Computed values

Calculations on a Hf atom (bonded to 1 F at 2.02 Å and 5 O at 2.02 to 2.19 Å; bonded to the added F; 3.1 Å into the monoclinic HfO2(010) from the electrode's outer plane) at F on O's site (1.6 Å into the monoclinic HfO2(010) from the electrode's outer plane) in a stack of TiN(001)/m-HfO2(010)/TiN(001) stack with 7.5 extra O atoms per nm² with PBEsol ΔSCF on r2SCAN geometries (remark: atoms' shifts narrowly missed their lab check; one small model of the interface; the oxide's binding energies are probably too high) yield a Hf 4f binding-energy shift from gaseous HfF4 (Fermi-level reference for the solid, vacuum-level reference for the gas) of -8.53 eV. Calculations on the mean line of the regular Hf atoms 3 to 5.5 Å from the metal in the amorphous HfO2 in a stack of a-HfO2 with Pt(111) top and bottom electrodes with LAK ΔSCF on r2SCAN geometries (remark: one small model of the interface; the stack has a lower, rebuilt form; the oxide's binding energies are probably too high) yield a Hf 4f binding-energy shift from gaseous HfF4 (Fermi-level reference for the solid, vacuum-level reference for the gas) of -9.13 eV. Calculations on a Hf atom (bonded to 6 O at 2.01 to 2.66 Å and 1 W at 2.92 Å; 2.5 Å into the amorphous HfO2 from the electrode's outer plane) in a stack of W(110)/a-HfO2/W(110) stack with 6.2 extra O atoms per nm² with r2SCAN ΔSCF (remark: atoms' shifts narrowly missed their lab check; one small model of the interface; the stack has a lower, rebuilt form; a final state screened by an electron from the metal, up to 1 eV under the poorly screened one; the oxide's binding energies are probably too high) yield a Hf 4f binding-energy shift from gaseous HfF4 (Fermi-level reference for the solid, vacuum-level reference for the gas) of -8.96 eV. With LAK ΔSCF on r2SCAN geometries, we obtain for a Hf atom (bonded to 5 O at 1.99 to 2.19 Å and 1 Al at 3.22 Å; 2.4 Å into the amorphous HfO2 from the electrode's outer plane) in a stack of non-crystalline HfO2 confined between the (001) faces of two Ti3AlC electrodes (remark: atoms' shifts narrowly missed their lab check; one small model of the interface; the stack's own moments are left out; a final state screened by an electron from the metal, up to 1 eV under the poorly screened one; the oxide's binding energies are probably too high) a Hf 4f binding-energy shift from gaseous HfF4 (Fermi-level reference for the solid, vacuum-level reference for the gas) of -8.79 eV.